First-principles data

Al3Ni4 (I4/mmm)
functional: PBEsol
density: 6.311 g/cm³
mean distance to the nearest neighbour: 2.414 Å
lattice constant a: 2.975 Å
lattice constant c: 18.78 Å
mean distance from the Ni site to its 14 nearest neighbours: 2.649 Å

FeGa5Os4 (P4/mmm)
functional: r2SCAN
density: 14.23 g/cm³
mean distance to the nearest neighbour: 2.594 Å
lattice constant a: 3.051 Å
lattice constant c: 14.60 Å

ordered Hf1.5Ti0.5Cu3 (Amm2)
functional: r2SCAN
density: 10.61 g/cm³
mean distance to the nearest neighbour: 2.647 Å
lattice constant a: 4.506 Å
lattice constant b: 4.507 Å
lattice constant c: 14.87 Å
mean distance from the Cu site to its 10 nearest neighbours: 2.738 Å

FeGaO3 (P63/mmc)
functional: r2SCAN
density: 5.504 g/cm³
mean distance to the nearest neighbour: 1.951 Å
lattice constant a: 3.189 Å
lattice constant c: 11.89 Å
mean distance from the Fe site to its 6 nearest neighbours: 2.085 Å
observed: FeGaO3 (Pna21): density 5330 kg/m³

Ag4InPt (P-6m2)
functional: PBEsol
density: 11.90 g/cm³
mean distance to the nearest neighbour: 2.694 Å
lattice constant a: 4.640 Å
lattice constant c: 5.551 Å
mean distance from the Ag site to its first shell of neighbours: 2.938 Å

inverse Heusler CoFe2Ge, +1% equibiaxial strain in (110)
functional: PBEsol
density: 8.935 g/cm³
mean distance to the nearest neighbour: 2.434 Å
shortest distance from Co to its first shell of neighbours: 2.433 Å
longest distance from Co to its first shell of neighbours: 2.465 Å
strain normal to the (110) plane: -0.794 %

Ag5Al4Co (P4/mmm)
functional: PBEsol
density: 7.551 g/cm³
mean distance to the nearest neighbour: 2.691 Å
lattice constant a: 3.291 Å
lattice constant c: 14.34 Å
mean distance from the Ag site to its 8 nearest neighbours: 2.735 Å

GaSb2Se (C2/m)
functional: PBEsol
density: 5.419 g/cm³
mean distance to the nearest neighbour: 2.621 Å
lattice constant a: 16.64 Å
lattice constant b: 3.998 Å
lattice constant c: 7.232 Å
β of the conventional cell: 92.81 °

BiTl (I4/m)
functional: r2SCAN
density: 10.47 g/cm³
mean distance to the nearest neighbour: 3.237 Å
lattice constant a: 12.47 Å
lattice constant c: 3.372 Å
mean distance from the Tl site to its 9 nearest neighbours: 3.448 Å

ZrSnPt2Se8 (P1)
functional: r2SCAN+rVV10
density: 7.110 g/cm³
mean distance to the nearest neighbour: 2.556 Å
lattice constant a: 7.106 Å
lattice constant b: 7.115 Å
lattice constant c: 13.22 Å

elpasolite AgBiBr6Cs2, +1.2% equibiaxial strain in (001)
functional: PBEsol
density: 4.962 g/cm³
mean distance to the nearest neighbour: 3.010 Å
shortest distance from Ag to its first shell of neighbours: 2.707 Å
longest distance from Ag to its first shell of neighbours: 2.804 Å
strain normal to the (001) plane: -0.873 %

BiTe (P6_3/mmc)
functional: r2SCAN
density: 8.432 g/cm³
mean distance to the nearest neighbour: 3.236 Å
lattice constant a: 4.235 Å
lattice constant c: 17.07 Å
mean distance from the Bi site to its 6 nearest neighbours: 3.245 Å
observed: BiTe (tsumoite, P-3m1): density 8.16 g/cm³ (natural mineral, directly measured)

GeNb2 (I4/mcm)
functional: r2SCAN
density: 8.400 g/cm³
mean distance to the nearest neighbour: 2.677 Å
lattice constant a: 6.191 Å
lattice constant c: 5.331 Å
mean distance from the Nb site to its 15 nearest neighbours: 3.078 Å

Al3HfRh8 (P3m1)
functional: r2SCAN
density: 9.810 g/cm³
mean distance to the nearest neighbour: 2.626 Å
lattice constant a: 5.093 Å
lattice constant c: 8.157 Å
mean distance from the Al site to its 16 nearest neighbours: 2.992 Å

B2GaIn2N5 (Cm)
functional: r2SCAN
density: 6.354 g/cm³
mean distance to the nearest neighbour: 1.760 Å
lattice constant a: 9.750 Å
lattice constant b: 3.017 Å
lattice constant c: 7.725 Å
β of the conventional cell: 115.9 °

BrI2Na3 (P1), ordered P1 structure with 50% unlike-atom pairs
functional: PBEsol
density: 2.755 g/cm³
mean distance to the nearest neighbour: 2.914 Å
lattice constant a: 8.366 Å
lattice constant b: 8.391 Å
lattice constant c: 8.426 Å

ordered Y3Sc0.5Al0.5N4 (P2/m)
functional: HSE06
density: 5.582 g/cm³
mean distance to the nearest neighbour: 2.346 Å
lattice constant a: 5.835 Å
lattice constant b: 3.352 Å
lattice constant c: 11.07 Å
β of the conventional cell: 99.78 °

Ti2MnPt2CoAl2 (C222), C222 order
functional: PBEsol
density: 10.05 g/cm³
mean distance to the nearest neighbour: 2.586 Å
lattice constant a: 5.992 Å
lattice constant b: 18.12 Å
lattice constant c: 5.967 Å

La3RhSn2Zn3 (P-62m)
functional: r2SCAN
density: 7.290 g/cm³
mean distance to the nearest neighbour: 2.773 Å
lattice constant a: 7.247 Å
lattice constant c: 4.774 Å
mean distance from the Zn site to its 6 nearest neighbours: 2.820 Å

CdCu4Zr (F-43m)
functional: r2SCAN
density: 8.832 g/cm³
mean distance to the nearest neighbour: 2.619 Å
lattice constant a: 7.009 Å
mean distance from the Cd site to its 16 nearest neighbours: 2.938 Å

InPd3Y2 (P4/mmm)
functional: r2SCAN
density: 8.403 g/cm³
mean distance to the nearest neighbour: 2.943 Å
mean distance from the In site to its 8 nearest neighbours: 2.867 Å

AuSnSb (P-43m)
functional: r2SCAN
density: 9.327 g/cm³
mean distance to the nearest neighbour: 2.922 Å
lattice constant a: 6.779 Å

BiCl6Cs (R-3m)
functional: HSE06
density: 3.147 g/cm³
mean distance to the nearest neighbour: 2.671 Å
lattice constant a: 7.194 Å
lattice constant c: 19.59 Å
mean distance from the Bi site to its 6 nearest neighbours: 2.476 Å

CrMnSi2 (P2_1)
functional: r2SCAN
density: 5.691 g/cm³
mean distance to the nearest neighbour: 2.314 Å
lattice constant a: 4.565 Å
lattice constant b: 4.567 Å
lattice constant c: 4.566 Å
β of the conventional cell: 90.19 °